First-principles data

When LaPt (Cmcm) is calculated with r²SCAN (remark: not checked against measurements), the ballistic conductance per area (across the (001) plane) is 0.796 ×10¹⁵ S/m², the ballistic conductance per area (across the (100) plane) is 0.626 ×10¹⁵ S/m², the ballistic conductance per area (across the (010) plane) is 0.550 ×10¹⁵ S/m², the ballistic conductance per area (across the (110) plane) is 0.636 ×10¹⁵ S/m², the ballistic conductance per area (across the (101) plane) is 0.741 ×10¹⁵ S/m² and the ballistic conductance per area (across the (011) plane) is 0.762 ×10¹⁵ S/m².

We ran PBEsol on Ge₅Ir₃Y₂ (Ibam) (r2SCAN structure, axes c < a < b) and found that its ballistic conductance per area (across the (111) plane) is 0.255 ×10¹⁵ S/m².